crystal & space group & system & functional & remark & result \\
\hline
one H atom filling a single Si vacancy 0.6 Å beneath the Co/Si-terminated (100) facet of CoSi & - & H sits at the side of the vacancy, whose formation is included & rev-vdW-DF2 & - & height of H above the clean surface's top atoms 0.06 Å; displacement of H from the lattice site 1.39 Å; distance from H to the nearest Co 1.61 Å; Bader charge of H -0.23 e; largest displacement of a host atom 0.08 Å \\
electron-impact ion-pair formation from gas-phase GeH(NH$_2$) giving Ge(NH$_2$)⁺ and H⁻ & - & - & B2GP-PLYP-D3(BJ)//ωB97X-D3(BJ) & not checked against measurements & thermochemical threshold energy at 0 K 9.15 eV \\
H-terminated Si(111) (one H per surface Si atom) & - & etch step (*Si)SiI3 → *SiI + SiI2(g) (SiI2 leaving), simulation cell of 1.15 nm² & rev-vdW-DF2//r2SCAN+rVV10 & r2SCAN+rVV10 missed its lab check on desorption & reaction energy (to the separated products) 1.40 eV \\
*C$_2$H$_5$ → *CH$_3$CH + *H over Mo(110) & - & - & harmonic transition-state theory on RPBE//rev-vdW-DF2 & - & log10 of the forward rate constant in s⁻¹ (200 °C) 8.0; log10 of the forward rate constant in s⁻¹ (300 °C) 9.0; log10 of the forward rate constant in s⁻¹ (400 °C) 9.6; log10 of the backward rate constant in s⁻¹ (300 °C, per site at unit coverages) 5.3 \\
complex of an O vacancy and 2 substitutional La (replacing 2 neighboring Hf) close to the amorphous HfO$_2$/amorphous In$_3$GaZn$_2$O$_8$ interface & - & 0.1 Å into the a-HfO$_2$ from interface 1 & r2SCAN meta-GGA & one site in one model; a lower structure may be missing; not checked against measurements & passivation reaction energy (negative if exothermic) exchanging atoms with double hcp La and hcp Hf (Fermi level at mid-gap of amorphous In3GaZn2O8) 4.67 eV \\
Re1 Si1 & P2$_1$3 & structure optimized with r2SCAN & r2SCAN + SOC + Boltzmann transport with a constant mean free path & the same calculation in r2SCAN missed its lab check; the mean Hall coefficient's sign depends on the scattering that is assumed & ordinary weak-field Hall coefficient at 295 K (negative if electron-like) 0.264 ×10⁻¹⁰ m³/C \\
H$_2$(ads) on IrSi(011) (b < a < c setting) with outermost Si layer & - & - & detailed balance with unit sticking on r2SCAN+rVV10//rev-vdW-DF2 & the same calculation in rev-vdW-DF2 missed its lab check on binding energies & log10 of the desorption rate constant in s⁻¹ (200 °C) 11.6; log10 of the desorption rate constant in s⁻¹ (300 °C) 11.6; log10 of the desorption rate constant in s⁻¹ (400 °C) 11.5 \\
dissociative electron attachment to gas-phase NFBr$_2$ giving NFBr⁻ (a weakly bound complex of fragments) + Br & - & - & PBE0-D3(BJ)//ωB97X-D3(BJ) & not checked against measurements & thermochemical threshold energy at 0 K -0.81 eV \\
a-InGaZnO (In:Ga:Zn = 3:1:1) & - & In atom (bonded to 6 O at 2.06 to 2.57 Å), quenched, defect-free, sample ID 4 & HSE06 on r2SCAN geometries & such values missed their lab check, which had only other elements; a learned potential made the glass & quadrupole coupling C_Q of ¹¹⁵In 297 MHz \\
SF$_3$⁺ + O dissociation pathway of isolated SOF$_3$⁺ & - & - & ωB97M-V//ωB97X-D3(BJ) & not checked against measurements & dissociation energy at 0 K 3.55 eV \\
HfF$_4$(ads) on β-Si$_3$N$_4$(0001), surface termination 6.0 NH$_2$/nm² + 6.0 NH/nm² & - & non-dissociative adsorption, θ = 0.67 nm⁻² & RPBE-D3//r2SCAN+rVV10 & not checked against measurements & adsorption energy (negative if bound) -1.34 eV \\
aqueous cleavage of the Si-N bond of Si(SiH3)(NH2)2-NHSiH3 (a cluster model of silicon-rich nitride) by HF & - & microsolvated by 3 extra waters, 1 mol/L etchant, associative route & ωB97M-V/SMD//B3LYP-D4 & this method missed its lab check; the change with temperature is unreliable; probably overstates the barrier, as another protonated group would leave first; ωB97M-V's Si-N barriers are far below those from measured etch rates & Gibbs energy barrier at 80 °C (largest rise from the reactants or any minimum reached first) 73.9 kJ/mol; log10 of the Eyring rate per bond in s⁻¹ (80 °C, 1 mol/L of etchant) 1.9 \\
L12 Al$_3$Sc & - & Nb substitutional on Al (Nb$_{Al}$) & RPBE & not checked against measurements & relaxation volume 7.6 Å³; slope of the formation energy with tensile biaxial strain in the (001) plane (minimum over orientations) -84 meV/%; slope of the formation energy with tensile biaxial strain in the (001) plane (maximum over orientations) -16 meV/%; slope of the formation energy with tensile strain under uniaxial stress along [100] (minimum over orientations) -63 meV/%; slope of the formation energy with tensile strain under uniaxial stress along [100] (maximum over orientations) -7 meV/% \\
the reaction Al(CH3CH(CH2)CH3)2Cl* → Al(CH3CH(CH2)CH3)2* + Cl* on Al/Rh-terminated RhAl(110) & - & - & optB88-vdW//rev-vdW-DF2 & this method puts whole depositions too far uphill; an adsorbate has partly split & reaction energy (each species adsorbed separately) -0.04 eV \\
c-In$_2$O$_3$ & - & Li substitutional on In (Li$_{In}$), charge -1, spin 1/2, on the In site with 6 O at a mean 2.19 Å, about C1 symmetry, nucleus: In with 6 O at 2.09 to 2.28 Å, 2.28 Å from the atom with the most spin & r2SCAN on HSE06 geometries & this charge is never the stable one & quadrupole coupling eQVzz/h of ¹¹⁵In 166 MHz; net spin on the atom (in its Voronoi cell) -0.005 electrons \\
amorphous In-Ga-Zn oxide (In:Ga:Zn = 2:2:1) & - & O atom (bonded to 3 In; 2.89 Å from the defect) at interstitial H (charge +1; as a hydroxyl; nearest metals Ga at 2.4 Å, In at 2.5 Å, Zn at 2.8 Å, Ga at 2.9 Å and In at 3.4 Å) & HSE06 on r2SCAN geometries & such values missed their lab check; a learned potential made the glass & quadrupole coupling C_Q of ¹⁷O 4.63 MHz \\
3C-SiC & F$\bar{4}$3m & Zn substitutional on C (Zn$_{C}$), 1×10²⁰ cm⁻³ defects in the +4 charge state, Zn displaced on relaxation into an interstitial–vacancy-like pair, without phonon–carrier scattering & r2SCAN + T-matrix and Boltzmann transport & this method missed its lab check on dopants that give free carriers & mean phonon-defect scattering rate from the mass change alone (2 THz) 0.27 ns⁻¹; mean phonon-defect scattering rate from the mass change alone (3 THz) 1.7 ns⁻¹; mean phonon-defect scattering rate from the mass change alone (4 THz) 7.8 ns⁻¹; mean phonon-defect scattering rate from the mass change alone (6 THz) 120 ns⁻¹; mean phonon-defect scattering rate from the mass change alone (8 THz) 120 ns⁻¹; mean phonon-defect scattering rate from the mass change alone (12 THz) 54 ns⁻¹ \\
4H-SiC (space group P6₃mc) in which Bi replaces 2.08% of the C atoms (1.0×10²¹ cm⁻³) & - & neutral dopant in a periodic supercell, hexagonal site with 4 Si neighbors, undoped r2SCAN lattice parameters, 3m site symmetry, without SOC & HSE06 on r2SCAN geometries & not checked against measurements & calculated band gap of the undoped host 3.136 eV \\
Ni1 Si2(110) surface & Fm$\bar{3}$m & fluorite structure, 17.1 Å thick slab, relaxed (1×1) surface cell, cleaved between atomic planes 1.90 Å apart, Ni/Si-terminated on both sides, Si atom 1.87 Å below the topmost atom & r2SCAN meta-GGA & - & outward displacement from the bulk site 0.05 Å; lateral displacement from the bulk site 0.00 Å; Bader charge 0.59 e; shortest Si-Ni distance 2.246 Å \\
Si1 Ti1 & Pnma & isolated 1.3 nm thick (100) slab, atomic layers: 16, termination: Ti on Si (both faces), unrelaxed first interlayer spacing: 0.86 Å, temperature: 300 K, current direction: [001] & RPBE on rescaled r2SCAN geometries & not checked against measurements; very sensitive to the Fermi level & ballistic conductance per width 3.28 G₀/nm; ballistic conductance per cross-sectional area 0.193 ×10¹⁵ S/m²; ratio to the bulk's ballistic conductance per area 0.824; ratio to the bulk's conductivity (at the same constant relaxation time) 0.488 \\
*CH$_2$C(CH)OH → *CH$_2$C(CH)O + *H over Ni(111) & - & - & r2SCAN+rVV10//rev-vdW-DF2 & the same calculation in rev-vdW-DF2 missed its lab check & activation barrier from the adsorbed reactant 0.95 eV \\
amorphous TiO$_2$ with 4.1 OH/nm² & - & reaction O-H* + Mo(NMe2)4 → O-Mo(NMe2)3* + HNMe2 (Mo(NMe2)4 = tetrakis(dimethylamido)molybdenum), 1.46 nm² surface unit cell, gas-phase pressure of 10 Pa & transition-state theory on rev-vdW-DF2//r2SCAN+rVV10 & this method missed its lab check on sticking probabilities; a lower path may exist; an electron probably moves on adsorption; one patch of a glass that a learned potential made & Arrhenius activation energy of the reaction from the adsorbed state (250 °C) 0.34 eV; log10 of the rate constant of the reaction from the adsorbed state in s⁻¹ (250 °C) 8.9 \\
gas-phase dissociation GeMe3(O2CH) → GeMe2(O2CH) + CH3 & - & - & PBE0-D3(BJ)//ωB97X-D3(BJ) & not checked against measurements & bond dissociation energy at 0 K 3.39 eV \\
the gas-phase reaction TeH(OH) → Te + H2O & - & - & transition-state theory on ωB97M(2)//PBE0-D3(BJ) & not checked against measurements; the products need a change of spin & log10 of the high-pressure rate constant in s⁻¹ (200 °C) -5.9; log10 of the high-pressure rate constant in s⁻¹ (300 °C) -2.6; log10 of the high-pressure rate constant in s⁻¹ (400 °C) -0.3 \\